[r2SCAN+rVV10] I4/mmm Ca4Sb2O(001)/Pm-3m BaSnO3(100): work of separation = 1.52 J/m², shortest distance across = 2.35 Å, interface dipole = 0.736 eV
[r2SCAN+rVV10] Fm-3m HfB12(100)/Cmcm ScSi(111): work of separation = 2.95 J/m², shortest distance across = 1.99 Å, contact potential = 0.697 eV
[r2SCAN+rVV10] Pm-3m Fe4N(100)/P6_3/mcm Nb5N6(10-10), fit 2: work of separation = 4.52 J/m², shortest distance across = 1.94 Å, contact potential = 1.10 eV
[r2SCAN+rVV10] Fm-3m ScB12(110)/F-43m LuNiSb(110): shortest distance across = 2.02 Å, interface dipole = 1.34 eV
[r2SCAN+rVV10] R-3m Sb(0001)/Fd-3m C(111): shortest distance across = 2.35 Å
[r2SCAN+rVV10] Im-3m Nb(110) on Fm-3m PtIn2(110), fit 3: work of separation = 3.44 J/m², shortest distance across = 2.75 Å, contact potential = 0.337 eV
[HSE06 with r2SCAN's spin-orbit shift] HfNI/HfNCl heterobilayer: calculated lower sheet's gap = 3.37 eV, calculated upper sheet's gap = 1.37 eV
[r2SCAN+rVV10 with HSE06 band edges] I4/mcm Mo5Si3(110) on a F-43m InP(110) substrate (remark: this method failed a lab check: a barrier's change between two metals on one substrate): electron barrier = 0.499 eV, hole barrier = 0.883 eV